Formula & Case & Method & Remark & Initial-state chemical shift of the O 1s binding energy from its mean in the defect-free film [eV] & Initial-state chemical shift of the O 1s XPS binding energy from the same atom's defect-free value [eV] \\
\hline
amorphous InGaZnO4 & O atom (bonded to 1 In and 2 Ga; 3.65 Å from the defect) at an O vacancy holding one H (charge +1; as H on metal; the missing O was bonded to 1 In, 2 Ga and 1 Zn; nearest metals Ga at 1.9 Å, Zn at 2.1 Å, In at 2.3 Å, Ga at 2.5 Å and Ga at 2.9 Å) & DFT (r2SCAN) & not checked against measurements; a learned potential made the glass; without the cell's charged background, about 0.2 eV higher per unit of positive charge; with the core hole its sign may differ & 0.18 & 0.01 \\